Simulation summary

We ran DFT (r2SCAN) on LaMgAl2 in Cmcm, No. 63 and found that its heat of formation is -0.32 eV/atom. We ran DFT-PBE on TiFeH6 in R-3 and found that its net magnetic moment μ is 0.00 Bohr magnetons per atom. When CsSnI3 in Pnma is calculated with DFT (r2SCAN), the heat of formation is -1.06 eV/atom. When BaMnCrF7 in Imma, No. 74 is calculated with DFT-PBE, the maximum local moment m_max is 4.15 Bohr magnetons, the saturation magnetisation μ_0M_s is 0.00 T and the ferromagnetic stabilization energy relative to the lowest competing magnetic order is -4 meV per magnetic atom. We ran DFT (r2SCAN) on LaPt2Sn2 in Pmmn and found that its ρ is 10.95 g/cm³, its E_hull (compound itself excluded from the hull) is 84 meV/atom, its energy of cohesion is 5.27 eV/atom and its density of states at the Fermi energy is 0.57 per eV per atom. When Cs2HfF6 (caesium hexafluorohafnate) in P-3m1, No. 164 is calculated with PBE0, the theoretical E_g is 10.15 eV. We ran r²SCANh on kyawthuite (bismuth antimonate) and found that its theoretical E_g (direct) is 4.37 eV, its ρ is 8.40 g/cm³ and its E_hull (compound itself excluded from the hull) is -78 meV/atom. When TlSr2SbO6 in P21/c, No. 14 is calculated with DFT (r2SCAN), the ρ is 7.08 g/cm³, the E_hull (compound itself excluded from the hull) is -24 meV/atom and the energy of cohesion is 4.66 eV/atom. We ran DFT (r2SCAN) on LiFeCr4S8 in F-43m and found that its V/N is 17.8 A^3/atom. We ran a test of r²SCAN+U's magnetic order (no splitting calculated) on MnCrCl4 in Fdd2 and found that its mean AM spin splitting at the HSE06 level is 0.000 eV. We ran r²SCAN+rVV10 on Hg2GeF6 in C2/m and found that its V/N is 15.0 A^3/atom. We ran DFT (r2SCAN) on Sc3AsS3 in Pc, No. 7 and found that its bulk modulus B is 67 GPa.